First-principles data

the reaction CH3C(CH2)C(CH2)CH2* → CH3C(CH)C(CH2)CH2* + H* on Ru(10-15)
functional: rev-vdW-DF2
carbon-hydrogen distance in the activated complex (bond being broken): 1.62 angstrom
magnitude of the imaginary vibrational wavenumber at the saddle point, slab kept rigid: 845 cm⁻¹
Bader charge on the adsorbate in the transition state (net): -0.61 e
zero-point energy correction to the forward activation energy: -0.13 eV

O-bound tris(dimethylamido)molybdenum fragment from the reaction of Mo(NMe2)4 with surface O-H (byproduct HNMe2) on amorphous Al2O3 having 7.2 OH per nm², H2 adsorbed, 1.11 nm² cell
functional: HSE06-D3(BJ)//r2SCAN+rVV10
remark: not checked against measurements; a structure isn't fully relaxed; its electronic state is in doubt; one patch of a glass that a learned potential made; the precursor's own reaction is doubtful; the slab has a lower form
E_ads of the molecule (negative = bound): -0.10 eV